{"formula": "SnAg2Y", "sg": "Pmmn", "xc": "DFT-r2SCAN", "principal EFG component Vzz at the Y site [×10²¹ V/m²]": 2.60, "EFG asymmetry (Y)": 0.98, "principal EFG component Vzz at the Ag site [×10²¹ V/m²]": 4.90, "EFG asymmetry (Ag)": 0.23, "principal EFG component Vzz at the Sn site [×10²¹ V/m²]": -10.9, "EFG asymmetry (Sn)": 0.48}
{"formula": "AlFe2Hf2", "sg": "Cmmm", "xc": "DFT-r2SCAN", "principal EFG component Vzz at the Hf site [×10²¹ V/m²]": -6.79, "EFG asymmetry (Hf)": 0.72, "size of the Hf NMR quadrupolar coupling CQ [MHz]": 553, "max. NQR freq. (Hf) [MHz]": 112, "principal EFG component Vzz at the Fe site [×10²¹ V/m²]": 6.16, "EFG asymmetry (Fe)": 1}
{"formula": "Zn2Au5", "sg": "Ibam", "xc": "DFT-r2SCAN", "principal EFG component Vzz at the Zn site [×10²¹ V/m²]": 2.55, "EFG asymmetry (Zn)": 0.85, "size of the Zn NMR quadrupolar coupling CQ [MHz]": 7.51, "max. NQR freq. (Zn) [MHz]": 2.03}
{"formula": "C4H10Cu2I2N2", "sg": "C2/c", "xc": "r2SCAN+rVV10", "principal EFG component Vzz at the N site [×10²¹ V/m²]": -7.68, "EFG asymmetry (N)": 0.14, "size of the N NMR quadrupolar coupling CQ [MHz]": 3.80, "max. NQR freq. (N) [MHz]": 2.98, "principal EFG component Vzz at the Cu site [×10²¹ V/m²]": -5.12, "EFG asymmetry (Cu)": 0.20}
{"formula": "CsVOF3", "sg": "Pbam", "xc": "r2SCAN+U", "principal EFG component Vzz at the Cs site [×10²¹ V/m²]": 1.66, "EFG asymmetry (Cs)": 0.64, "size of the Cs NMR quadrupolar coupling CQ [MHz]": 0.138, "max. NQR freq. (Cs) [MHz]": 0.028, "principal EFG component Vzz at the V site [×10²¹ V/m²]": -4.64, "EFG asymmetry (V)": 0.21}
{"formula": "Au2YBaSb2", "sg": "P-3m1", "xc": "r2SCAN+rVV10", "principal EFG component Vzz at the Ba site [×10²¹ V/m²]": -0.53, "EFG asymmetry (Ba)": 0.00, "size of the Ba NMR quadrupolar coupling CQ [MHz]": 3.01, "max. NQR freq. (Ba) [MHz]": 1.50, "principal EFG component Vzz at the Y site [×10²¹ V/m²]": 1.92, "EFG asymmetry (Y)": 0.00}
{"formula": "Ba7BrClF12", "sg": "P-6", "xc": "DFT-r2SCAN", "principal EFG component Vzz at the Br site [×10²¹ V/m²]": 1.39, "EFG asymmetry (Br)": 0.00, "size of the Br NMR quadrupolar coupling CQ [MHz]": 10.4, "max. NQR freq. (Br) [MHz]": 5.18, "principal EFG component Vzz at the Cl site [×10²¹ V/m²]": 0.71, "EFG asymmetry (Cl)": 0.00}
{"formula": "Ag4AsSe5", "sg": "I4", "xc": "DFT-r2SCAN", "principal EFG component Vzz at the Ag site [×10²¹ V/m²]": 1.58, "EFG asymmetry (Ag)": 0.29, "principal EFG component Vzz at the As site [×10²¹ V/m²]": -2.77, "EFG asymmetry (As)": 0.00, "size of the As NMR quadrupolar coupling CQ [MHz]": 20.8, "max. NQR freq. (As) [MHz]": 10.4}
{"formula": "SnCs2As2O6", "sg": "P-3m1", "xc": "DFT-r2SCAN", "principal EFG component Vzz at the Cs site [×10²¹ V/m²]": -4.98, "EFG asymmetry (Cs)": 0.00, "size of the Cs NMR quadrupolar coupling CQ [MHz]": 0.413, "max. NQR freq. (Cs) [MHz]": 0.089, "principal EFG component Vzz at the Sn site [×10²¹ V/m²]": 0.93, "EFG asymmetry (Sn)": 0.00}
{"formula": "Ba13In2", "sg": "P-1", "xc": "DFT-r2SCAN", "principal EFG component Vzz at the In site [×10²¹ V/m²]": 5.70, "EFG asymmetry (In)": 0.26, "size of the In NMR quadrupolar coupling CQ [MHz]": 106, "max. NQR freq. (In) [MHz]": 17.6}
{"formula": "Cs3Ca2SnCl9", "sg": "P-3m1", "xc": "r2SCAN+rVV10", "principal EFG component Vzz at the Ca site [×10²¹ V/m²]": 0.056, "EFG asymmetry (Ca)": 0.00, "size of the Ca NMR quadrupolar coupling CQ [MHz]": 0.056, "max. NQR freq. (Ca) [MHz]": 0.012, "principal EFG component Vzz at the Sn site [×10²¹ V/m²]": -0.20, "EFG asymmetry (Sn)": 0.00}
{"formula": "Sc2AsTe", "sg": "R3m", "xc": "DFT-r2SCAN", "principal EFG component Vzz at the As site [×10²¹ V/m²]": 0.86, "EFG asymmetry (As)": 0.00, "size of the As NMR quadrupolar coupling CQ [MHz]": 6.49, "max. NQR freq. (As) [MHz]": 3.25, "principal EFG component Vzz at the Te site [×10²¹ V/m²]": 4.55, "EFG asymmetry (Te)": 0.00}
{"formula": "Ga2CuTe3I", "sg": "Cm", "xc": "r2SCAN+rVV10", "principal EFG component Vzz at the Cu site [×10²¹ V/m²]": 1.83, "EFG asymmetry (Cu)": 0.27, "size of the Cu NMR quadrupolar coupling CQ [MHz]": 9.75, "max. NQR freq. (Cu) [MHz]": 4.94, "principal EFG component Vzz at the I site [×10²¹ V/m²]": 51.5, "EFG asymmetry (I)": 0.69}
{"formula": "Ru2SrO6", "sg": "P-31m", "xc": "DFT-r2SCAN", "principal EFG component Vzz at the Sr site [×10²¹ V/m²]": -2.58, "EFG asymmetry (Sr)": 0.00, "size of the Sr NMR quadrupolar coupling CQ [MHz]": 19.0, "max. NQR freq. (Sr) [MHz]": 3.17, "principal EFG component Vzz at the Ru site [×10²¹ V/m²]": 4.98, "EFG asymmetry (Ru)": 0.00}
{"formula": "CaLaON", "sg": "R3m", "xc": "DFT-r2SCAN", "principal EFG component Vzz at the Ca site [×10²¹ V/m²]": 0.57, "EFG asymmetry (Ca)": 0.00, "size of the Ca NMR quadrupolar coupling CQ [MHz]": 0.559, "max. NQR freq. (Ca) [MHz]": 0.120, "principal EFG component Vzz at the La site [×10²¹ V/m²]": 3.36, "EFG asymmetry (La)": 0.00}
{"formula": "TlCrAsO6", "sg": "C2", "xc": "DFT-r2SCAN", "principal EFG component Vzz at the Tl site [×10²¹ V/m²]": -7.15, "EFG asymmetry (Tl)": 0.56, "principal EFG component Vzz at the Cr site [×10²¹ V/m²]": -7.09, "EFG asymmetry (Cr)": 0.02, "size of the Cr NMR quadrupolar coupling CQ [MHz]": 25.7, "max. NQR freq. (Cr) [MHz]": 12.9}